[PBE] CuO (P42/mmc), (101) surface, 10.0 Å film: density of states within about 0.2 eV of the Fermi energy = 0.561 states/eV per atom
[revPBE+D3(BJ)] rocksalt LaTe: density of states within about 0.2 eV of the Fermi energy = 0.578 states/eV per atom, mean magnitude of the group velocity on the Fermi surface = 8.206 10⁵ m/s
[PBEsol] Th3Si2 (P4/mbm), (101) surface, 3.6 Å film: density of states within about 0.2 eV of the Fermi energy = 1.410 states/eV per atom
[PBE] LuAuSn (F-43m), (110) surface, 9.3 Å film: density of states within about 0.2 eV of the Fermi energy = 0.389 states/eV per atom
[PBEsol] IrSi2 (Fm-3m): density of states within about 0.2 eV of the Fermi energy = 0.344 states/eV per atom, mean magnitude of the group velocity on the Fermi surface = 8.159 10⁵ m/s
[PBEsol] Janus PtSSe, 2D form, layer count 3 (remark: doubtful): density of states within about 0.2 eV of the Fermi energy = 0.162 states/eV per atom
[PBE] NbSe2 (P6_3/mmc, hexagonal), 2D form, layer count 3: density of states within about 0.2 eV of the Fermi energy = 0.857 states/eV per atom
[PBE] hcp Au (0001) surface, slab thickness = 7.2 Å: density of states within about 0.2 eV of the Fermi energy = 0.324 states/eV per atom
[PBE] EuGe2-type CaSi2 (11-20) surface, slab thickness = 9.7 Å: density of states within about 0.2 eV of the Fermi energy = 0.257 states/eV per atom
[PBEsol] NaAlGe (P4/nmm), (100) surface, 10.5 Å film: density of states within about 0.2 eV of the Fermi energy = 0.183 states/eV per atom
[PBE] rocksalt YBi (001) surface (Fm-3m, cubic), slab thickness = 9.5 Å: density of states within about 0.2 eV of the Fermi energy = 0.136 states/eV per atom
[PBEsol+SOC] B1 CdO: density of states within about 0.2 eV of the Fermi energy = 0.249 states/eV per atom, mean magnitude of the group velocity on the Fermi surface = 2.252 10⁵ m/s